At the DD-PBE0 on HSE06 geometries level, Sc replacing Hf adjacent to C replacing O in ordered Hf0.5Zr0.5O2 (Pc) (polar orthorhombic phase, Hf and Zr in alternate (001) planes, charge 0, spin 1/2, on the O site with 2 Hf and 1 Zr at a mean 2.11 Å, about C1 symmetry, nucleus: Hf with 6 O at 2.09 to 2.39 Å and 1 C at 2.23 Å, 2.23 Å from the atom with the most spin) (remark: this charge is never the stable one; the isotropic part lacks core polarization) shows a ¹⁷⁷Hf Fermi contact hyperfine interaction of 209 MHz and a dipolar ¹⁷⁷Hf hyperfine coupling constant T (A∥ = a_iso + 2T) of 16.6 MHz.
According to DD-PBE0 on HSE06 geometries, Ta replacing Hf adjacent to Lu replacing Hf in m-hafnium oxide (charge +1, spin 1/2, about C1 symmetry, nucleus: Hf with 7 O at 2.03 to 2.29 Å, 2.14 Å from the atom with the most spin) (remark: the isotropic part lacks core polarization) has a ¹⁷⁷Hf Fermi contact hyperfine interaction of -17.7 MHz and a dipolar ¹⁷⁷Hf hyperfine coupling constant T (A∥ = a_iso + 2T) of -0.77 MHz.